Computed values

Q: What does r²SCAN-D4//ωB97X-D3(BJ) give for the gas-phase dissociative ionization e⁻ + Ir(PH3) → Ir⁺ + PH3 + 2 e⁻ (remark: not checked against measurements; a ground state's spin is unsure)?
A: The thermochemical threshold at 0 K is 11.12 eV.

Task: estimate the r²SCAN-D4//ωB97X-D3(BJ) result for the gas-phase dissociative electron attachment e⁻ + Ru(CO)2 → Ru(CO)⁻ + CO (remark: not checked against measurements).
Answer: thermochemical threshold at 0 K 0.86 eV

Task: estimate the B2GP-PLYP-D3(BJ)//ωB97X-D3(BJ) result for the Cl⁻ + WF$_{3}$Cl⁺ ion-pair channel of gas-phase WF$_{3}$Cl$_{2}$ under electron impact (remark: not checked against measurements).
Answer: thermochemical threshold at 0 K 8.41 eV

Task: estimate the PBE0-D3(BJ)//ωB97X-D3(BJ) result for the reaction NbCl$_{5}$(g) + e⁻ → NbCl$_{4}$(g) + Cl⁻(g) (remark: not checked against measurements).
Answer: thermochemical threshold at 0 K -0.63 eV

Q: What does CCSD(T)//ωB97X-D3(BJ) give for the gas-phase dissociative electron attachment e⁻ + BiBr → Bi + Br⁻ (remark: not checked against measurements)?
A: The thermochemical threshold at 0 K is -0.79 eV.

Q: What does PBE0-D3(BJ)//ωB97X-D3(BJ) give for the gas-phase ion-pair formation e⁻ + Hhfac → hfac⁺ (rearranged) + H⁻ + e⁻ (parent molecule: hexafluoroacetylacetone (enol), hfac: the neutral radical of the hexafluoroacetylacetonato ligand) (remark: not checked against measurements)?
A: The thermochemical threshold at 0 K is 13.60 eV.

Task: estimate the ωB97M-V//ωB97X-D3(BJ) result for the gas-phase dissociative electron attachment e⁻ + Nb(NtBu)Br → Nb(NtBu)⁻ + Br (remark: not checked against measurements).
Answer: thermochemical threshold at 0 K 3.17 eV

Q: What does B2GP-PLYP-D3(BJ)//ωB97X-D3(BJ) give for the gas-phase dissociative electron attachment e⁻ + GaCl2(OPh) → GaCl2 + OPh⁻ (remark: not checked against measurements)?
A: The thermochemical threshold at 0 K is 0.77 eV.

Task: estimate the CCSD(T)//ωB97X-D3(BJ) result for the process CF$_{2}$I$_{2}$(g) + e⁻ → CFI$_{2}$(g) + F⁺(g) + 2e⁻.
Answer: thermochemical threshold at 0 K 22.01 eV

Q: What does r²SCAN-D4//ωB97X-D3(BJ) give for the gas-phase dissociative electron attachment e⁻ + Hf(SMe)4 → Hf(SMe)3 + SMe⁻ (remark: not checked against measurements)?
A: The thermochemical threshold at 0 K is 2.19 eV.

Q: What does r²SCAN-D4//ωB97X-D3(BJ) give for ion-pair production in the gas phase (e + W(CO)$_{5}$(PH$_{3}$) → PH$_{3}$⁺ + W(CO)$_{5}$⁻ + e) (remark: not checked against measurements)?
A: The thermochemical threshold at 0 K is 8.94 eV.

Q: What does B2GP-PLYP-D3(BJ)//ωB97X-D3(BJ) give for the ionizing electron–SiH$_{3}$(NC$_{4}$H$_{8}$) collision in the gas phase that yields the SiH$_{3}$ cation, a neutral NC$_{4}$H$_{8}$ fragment and 2 free electrons (ligand: pyrrolidino) (remark: not checked against measurements)?
A: The thermochemical threshold at 0 K is 11.79 eV.

Q: What does ωB97M-V//ωB97X-D3(BJ) give for the ionizing electron–Sc(SiH$_{3}$)Cl$_{2}$ collision in the gas phase that yields the ScCl$_{2}$ cation, a neutral SiH$_{3}$ fragment and 2 free electrons (remark: not checked against measurements)?
A: The thermochemical threshold at 0 K is 9.52 eV.

Task: estimate the B2GP-PLYP-D3(BJ)//ωB97X-D3(BJ) result for the gas-phase dissociative ionization e⁻ + Al(NEt2) → Al⁺ + NEt2 + 2 e⁻ (remark: not checked against measurements).
Answer: thermochemical threshold at 0 K 9.59 eV

Task: estimate the CCSD(T)//ωB97X-D3(BJ) result for the SbHI⁺ + H + 2e⁻ channel in electron ionization of gaseous SbH$_{2}$I (remark: not checked against measurements).
Answer: thermochemical threshold at 0 K 10.70 eV

Q: What does r²SCAN-D4//ωB97X-D3(BJ) give for the gas-phase dissociative ionization e⁻ + GaBr3(thf) → GaBr3 + THF⁺ + 2 e⁻ (thf: tetrahydrofuran) (remark: not checked against measurements)?
A: The thermochemical threshold at 0 K is 10.05 eV.

Q: What does r²SCAN-D4//ωB97X-D3(BJ) give for the gas-phase dissociative electron attachment e⁻ + MoCl(NH2) → MoCl⁻ + NH2 (remark: not checked against measurements; a ground state's spin is unsure)?
A: The thermochemical threshold at 0 K is 2.11 eV.

Q: What does B2GP-PLYP-D3(BJ)//ωB97X-D3(BJ) give for the ionizing electron–Mo(OH)$_{4}$ collision in the gas phase that yields the Mo(OH)$_{3}$ cation, a neutral OH fragment and 2 free electrons (remark: not checked against measurements; a ground state's spin is unsure)?
A: The thermochemical threshold at 0 K is 11.04 eV.

Q: What does PBE0-D3(BJ)//ωB97X-D3(BJ) give for the ionizing electron–CF$_{3}$CN collision in the gas phase that yields the CF$_{3}$ cation, a neutral CN fragment and 2 free electrons (parent molecule: trifluoroacetonitrile)?
A: The thermochemical threshold at 0 K is 13.94 eV.

Q: What does ωB97M-V//ωB97X-D3(BJ) give for the gas-phase ion-pair formation e⁻ + YOCl → YO⁺ + Cl⁻ + e⁻ (remark: not checked against measurements)?
A: The thermochemical threshold at 0 K is 7.19 eV.

Q: What does PBE0-D3(BJ)//ωB97X-D3(BJ) give for the gas-phase ion-pair formation e⁻ + BCl2(SMe) → BCl2⁺ + SMe⁻ + e⁻ (remark: not checked against measurements)?
A: The thermochemical threshold at 0 K is 10.10 eV.

Task: estimate the B2GP-PLYP-D3(BJ)//ωB97X-D3(BJ) result for dissociative ionization of gaseous Y(NH$_{2}$) to Y + NH$_{2}$⁺ + 2 e⁻ by electron impact (remark: not checked against measurements; an atom's spin-orbit lowering may be too small).
Answer: thermochemical threshold at 0 K 15.40 eV

Q: What does B2GP-PLYP-D3(BJ)//ωB97X-D3(BJ) give for the ionizing electron–Co(OAc)$_{2}$ collision in the gas phase that yields the Co(OAc) cation, a neutral OAc fragment and 2 free electrons (remark: not checked against measurements)?
A: The thermochemical threshold at 0 K is 12.13 eV.

Task: estimate the ωB97M-V//ωB97X-D3(BJ) result for the gas-phase dissociative ionization e⁻ + Co(NH2)(chd) → Co(NH2)⁺ + chd + 2 e⁻ (chd: 1,3-cyclohexadiene) (remark: not checked against measurements; a ground state's spin is unsure).
Answer: thermochemical threshold at 0 K 9.03 eV